Computed values

According to HSE12s, a sheet of Sb2S2Te has a theoretical energy band gap of 1.5 eV.